According to HSEsol, a 2D form of MoSeTe (space group P63mc) (2 ML) (remark: doubtful) has an electron affinity of 4.8 eV.